DFT results

r2SCAN predicts that In2AlP2As (Cm) (remark: without LO-TO splitting) has a maximum zone-center phonon frequency (no LO-TO splitting) of 417 cm⁻¹.

PBEsol gives rhombohedral ordered CdS0.2Te0.8 (R3m, no. 160) (+0.8% uniaxial strain along [1-100]) (remark: without LO-TO splitting) a maximum zone-center phonon frequency (no LO-TO splitting) of 265 cm⁻¹.

PBEsol+D3 gives cubic GaZnCa2 (Fm-3m, no. 225) (on the lattice of Ca2AuGa) (remark: without LO-TO splitting) a maximum zone-center phonon frequency (no LO-TO splitting) of 203 cm⁻¹.

MACE-MPA-0 (machine-learned potential) predicts that tetragonal CdPtW (P4/nmm, no. 129) (remark: without LO-TO splitting) has a maximum zone-center phonon frequency (no LO-TO splitting) of 156 cm⁻¹.

SOGGA predicts that orthorhombic In2RuFeSc2 (Amm2, no. 38) (+3.6% uniaxial strain along [100], other dimensions held) (remark: without LO-TO splitting) has a maximum zone-center phonon frequency (no LO-TO splitting) of 274 cm⁻¹.

r2SCAN+D3(BJ) gives monoclinic ordered PbCaI0.5Br3.5 (Cm, no. 8) (remark: without LO-TO splitting) a maximum zone-center phonon frequency (no LO-TO splitting) of 215 cm⁻¹.

PBEsol predicts that GaAl3PSb3 (R3m) (remark: without LO-TO splitting) has a maximum zone-center phonon frequency (no LO-TO splitting) of 418 cm⁻¹.

LDA predicts that orthorhombic ordered GaP0.25As0.5Sb0.25 (Pmm2, no. 25) (remark: without LO-TO splitting) has a maximum zone-center phonon frequency (no LO-TO splitting) of 357 cm⁻¹.